Computed values

α-cristobalite SiO2(101) with 4.9 single silanols per nm², N atom (in C7H17HfN2O2; bonded to 2 C and Hf; one of 2 alike) of the adsorbed product of the step O-Hf(NEtMe)3* + HCOOH → O-Hf(NEtMe)2(O2CH)* + HNEtMe (earlier: Hf(NEtMe)4 binds at O-H and loses NEtMe as HNEtMe), coverage 0.61 per nm² by r2SCAN ΔSCF on r2SCAN+rVV10 geometries (remark: not checked against measurements; the product may have lower forms) => core-level N 1s binding-energy shift (relative to N bonded to 2 C and Hf in gaseous Hf(NEtMe)4) 0.54 eV, initial-state part of the N 1s shift (relative to N bonded to 2 C and Hf in gaseous Hf(NEtMe)4) 1.05 eV, final-state (screening) part of the N 1s shift (relative to N bonded to 2 C and Hf in gaseous Hf(NEtMe)4) -0.51 eV
clean m-HfO2(-111), N atom (in C6H18N3Sn; bonded to 2 C and Sn) of the adsorbed product of the step Sn(NMe2)4 → Sn(NMe2)3* + NMe2*, at a coverage of 0.76/nm² by r2SCAN ΔSCF on r2SCAN+rVV10 geometries (remark: not checked against measurements; the product may have lower forms) => core-level N 1s binding-energy shift (relative to N bonded to 2 C and Sn in gaseous Sn(NMe2)4) 0.04 eV, initial-state part of the N 1s shift (relative to N bonded to 2 C and Sn in gaseous Sn(NMe2)4) 0.98 eV, final-state (screening) part of the N 1s shift (relative to N bonded to 2 C and Sn in gaseous Sn(NMe2)4) -0.94 eV